Calculated properties

With r²SCAN, we obtain for CuPdSrGe2 (I-4m2, no. 119) (P = 12 GPa) a lattice constant a of 4.172 Å, a lattice constant c of 9.896 Å, a density of 7.769 g/cm³, a mean distance to the nearest neighbour of 2.585 Å, a shortest distance from Cu to its first shell of neighbours of 2.433 Å and a longest distance from Cu to its first shell of neighbours of 2.433 Å. With HSE, we obtain for MgBaS2 (Cmcm, no. 63) a lattice constant a of 4.140 Å, a lattice constant b of 14.14 Å, a lattice constant c of 7.177 Å, a density of 3.570 g/cm³ and a mean distance to the nearest neighbour of 2.622 Å. With r²SCAN, we obtain for Sr5SSe4 (I4/mmm) (at 4 GPa) a lattice constant a of 4.299 Å, a lattice constant c of 30.38 Å, a density of 4.651 g/cm³, a mean distance to the nearest neighbour of 3.013 Å, a shortest distance from S to its first shell of neighbours of 2.972 Å and a longest distance from S to its first shell of neighbours of 3.040 Å. With r²SCAN, we obtain for Al3GaYN5 (Imm2, no. 44) ((100) plane strained biaxially by +1.5%) a lattice constant a of 3.203 Å, a lattice constant b of 3.278 Å, a lattice constant c of 23.26 Å, a density of 4.211 g/cm³, a mean distance to the nearest neighbour of 1.961 Å and a shortest distance from Y to its first shell of neighbours of 2.216 Å. Calculations on Sr2RuAlO6 (Fm-3m) with r²SCAN (remark: not the ground state) yield a lattice constant a of 7.701 Å, a density of 5.808 g/cm³ and a mean distance to the nearest neighbour of 2.072 Å. Calculations on NaGeP (R3m, no. 160) with r²SCAN yield a lattice constant a of 3.633 Å, a lattice constant c of 16.95 Å, a density of 3.254 g/cm³ and a mean distance to the nearest neighbour of 2.602 Å. Calculations on CsPbBr3 (R-3c) (-1.5% biaxial strain in the (0001) plane) with HSE yield a lattice constant a of 8.329 Å, a lattice constant c of 20.55 Å, a density of 4.679 g/cm³, a mean distance to the nearest neighbour of 3.128 Å, a shortest distance from Pb to its first shell of neighbours of 2.995 Å and a longest distance from Pb to its first shell of neighbours of 2.995 Å. Experimentally, unstrained CsPbBr3 (orthorhombic, Pnma) has a density of 4.86 g/cm³. Calculations on CsMg2Zn2As3 (Pmmm) with r²SCAN yield a lattice constant a of 4.211 Å, a lattice constant b of 4.411 Å, a lattice constant c of 10.78 Å, a density of 4.453 g/cm³ and a mean distance to the nearest neighbour of 2.713 Å. Calculations on ZnMgSi2As4 (I-4, no. 82) with r²SCAN yield a lattice constant a of 5.742 Å, a lattice constant c of 10.89 Å, a density of 4.119 g/cm³ and a mean distance to the nearest neighbour of 2.403 Å. Calculations on GeSiC2 (R3m, no. 160) with r²SCAN yield a lattice constant a of 3.153 Å, a lattice constant c of 16.17 Å, a density of 4.462 g/cm³, a mean distance to the nearest neighbour of 1.774 Å, a shortest distance from Si to its first shell of neighbours of 1.928 Å and a longest distance from Si to its first shell of neighbours of 1.928 Å. With r²SCAN, we obtain for CuZn2CoMg2 (C2/m, no. 12) a lattice constant a of 8.522 Å, a lattice constant b of 4.957 Å, a lattice constant c of 5.077 Å, a density of 5.806 g/cm³, a mean distance to the nearest neighbour of 2.576 Å and a β of the conventional cell of 126.4 °. With r²SCAN+rVV10, we obtain for SnMnCd (P4/nmm, no. 129) (remark: not the ground state) a lattice constant a of 4.338 Å, a lattice constant c of 6.739 Å, a density of 7.491 g/cm³ and a mean distance to the nearest neighbour of 2.832 Å. With r²SCAN, we obtain for GaInB2N4 (I-42m, no. 121) (under uniaxial strain of +0.8% in the [001] direction) a lattice constant a of 4.077 Å, a lattice constant c of 8.905 Å, a density of 5.881 g/cm³, a mean distance to the nearest neighbour of 1.751 Å, a shortest distance from B to its first shell of neighbours of 1.666 Å and a longest distance from B to its first shell of neighbours of 1.666 Å. Calculations on Mg2OS (Pmmn) with r²SCAN yield a lattice constant a of 3.519 Å, a lattice constant b of 3.987 Å, a lattice constant c of 7.856 Å, a density of 2.913 g/cm³, a mean distance to the nearest neighbour of 2.144 Å and a shortest distance from S to its first shell of neighbours of 2.539 Å. With r²SCAN, we obtain for Ni3La2Ge (P-6m2, no. 187) a lattice constant a of 4.116 Å, a lattice constant c of 8.217 Å, a density of 7.253 g/cm³, a mean distance to the nearest neighbour of 2.620 Å, a shortest distance from La to its first shell of neighbours of 3.107 Å and a longest distance from La to its first shell of neighbours of 3.176 Å. Calculations on TaIrAu (Imm2) with r²SCAN yield a lattice constant a of 2.951 Å, a lattice constant b of 3.821 Å, a lattice constant c of 8.625 Å, a density of 19.47 g/cm³ and a mean distance to the nearest neighbour of 2.762 Å. With r²SCAN+D3(BJ), we obtain for InAt3 (C2/m, no. 12) a lattice constant a of 7.481 Å, a lattice constant b of 12.96 Å, a lattice constant c of 7.488 Å, a density of 7.191 g/cm³, a mean distance to the nearest neighbour of 3.028 Å and a β of the conventional cell of 108.7 °. Calculations on CuIn3Sb2Te2 (P-4m2) with r²SCAN yield a lattice constant a of 4.543 Å, a lattice constant c of 12.71 Å, a density of 5.740 g/cm³ and a mean distance to the nearest neighbour of 2.741 Å. With r²SCAN+D3(BJ), we obtain for W4S3Se5 (P3m1, no. 156) ((0001) plane strained biaxially by +1.2%) a lattice constant a of 3.286 Å, a lattice constant c of 25.54 Å, a density of 8.528 g/cm³, a mean distance to the nearest neighbour of 2.477 Å, a shortest distance from Se to its first shell of neighbours of 2.526 Å and a longest distance from Se to its first shell of neighbours of 2.533 Å. Calculations on Ru5NiAl6 (P4/mmm) with r²SCAN yield a lattice constant a of 2.981 Å, a lattice constant c of 17.62 Å, a density of 7.700 g/cm³ and a mean distance to the nearest neighbour of 2.561 Å. Calculations on CaLaNi2Si4 (Amm2) (+2% biaxial strain in the (100) plane) with r²SCAN yield a lattice constant a of 3.961 Å, a lattice constant b of 4.241 Å, a lattice constant c of 17.02 Å, a density of 4.748 g/cm³, a mean distance to the nearest neighbour of 2.527 Å and a shortest distance from Si to its first shell of neighbours of 2.296 Å. With r²SCAN, we obtain for SnAgBa (P4/nmm, no. 129) a lattice constant a of 4.955 Å, a lattice constant c of 7.760 Å, a density of 6.342 g/cm³ and a mean distance to the nearest neighbour of 3.088 Å. With r²SCAN, we obtain for NaLaRuH6 (F-43m) a lattice constant a of 7.292 Å, a density of 4.608 g/cm³, a mean distance to the nearest neighbour of 1.900 Å, a shortest distance from Na to its first shell of neighbours of 2.581 Å and a longest distance from Na to its first shell of neighbours of 2.581 Å. With r²SCAN, we obtain for Ga4InAs4Sb (Imm2, no. 44) a lattice constant a of 4.136 Å, a lattice constant b of 4.137 Å, a lattice constant c of 29.27 Å, a density of 5.406 g/cm³ and a mean distance to the nearest neighbour of 2.508 Å.